DFT results

Within GGA-PBEsol, tetragonal Al2B3N5 [I-4m2] (-1% biaxial strain parallel to (100)) is found to have an energy relative to the unstrained cell of 3.720 meV/atom and a mean in-plane stress, positive in tension of -7.705 GPa.
α-cristobalite germanium dioxide (under uniaxial strain of +0.75% in the [100] direction) was studied in r2SCAN-L, where its energy relative to the unstrained cell equals -0.268 meV/atom and its uniaxial stress, positive in tension equals 0.274 GPa.